A (100) slab of SnTe5 in P2/m (film thickness 21.9 Å) was studied in optB86b-vdW, where its electron work function equals 5.3 eV.
The (110) surface of CoCr2Te4 in C2/m (11.2 Å film) was studied in DFT (r2SCAN), where its mean density of states in a window of roughly ±0.2 eV centred on EF equals 0.429 states/eV per atom, its spin polarization P close to the Fermi level equals 37.06 % and its highest spin magnetic moment among all atomic sites equals 3.521 μB.
A magnesium substitutional on scandium (Mg_Sc) in ScGaAlN3 in Cmc21 (on 1 of 4 sublattice sites) was studied in DFT (PBEsol), where its calculated max. energy gap near EF equals 2.940 eV and its calculated E_LUMO − E_HOMO equals 0.000 eV.
Within BLYP, an indium substitutional on calcium (In_Ca) (site 3 of 3) in breyite (monocalcium silicate) in P-1 (on 1 of 6 sublattice sites) is found to have a cell spin magnetic moment of 1 μB and a highest spin magnetic moment among all atomic sites of 0.519 μB.
Within DFT (r2SCAN), Nb14FePt in P4/mmm is found to have an a of 6.496 Å and a length of lattice vector c of 6.527 Å.
A neutral chromium-on-gallium antisite (Cr_Ga) in CrRh6Ga in P4/mmm (32-atom supercell) was studied in DFT (PBEsol), where its mean density of states in a window of roughly ±0.4 eV centred on EF equals 0.932 states/eV per atom, its spin polarization P close to the Fermi level equals 11.42 %, its cell spin magnetic moment equals 2.016 μB and its highest spin magnetic moment among all atomic sites equals 1.038 μB.
Within SevenNet-0 (machine-learned potential), Cu2HgPbSe4 in Amm2 is found to have a V/N of 26 Å³ per atom.
Within DFT (r2SCAN), Ta2Mo2Si2BC5 in P3m1 (dopants on mutually distant sites) is found to have a mean density of states in a window of roughly ±0.4 eV centred on EF of 0.450 states/eV per atom.
Within DFT (PBEsol), a (100) slab of AgZn2BO4 in I-42m (film thickness 9.5 Å) is found to have a surface formation energy of 1.4 J m-2.
Within PET-OMat-S (machine-learned potential), a bismuth substitutional on tellurium (Bi_Te) (site 2 of 3) in Ti2STe3 in Pm (on 1 of 12 sublattice sites) (remark: doubtful: it includes the strain energy of another functional's geometry) is found to have a substitutional energy of 1.3 eV.
Within hybrid DFT (HSE06), a (11-20) slab of CdZn3S2Te2 in P3m1 (film thickness 4.1 Å) is found to have a nearest-neighbor distance averaged over all atoms of 2.406 Å, a vertical distance between the film's topmost and bottommost nuclei of 2.779 Å and a minimum distance between any two atoms of 2.260 Å.
Within PET-MAD-S 1.6 (machine-learned potential), a (11-20) slab of AgCu2 in P-3m1 (film thickness 5.4 Å) is found to have a surface formation energy of 1.4 J m-2.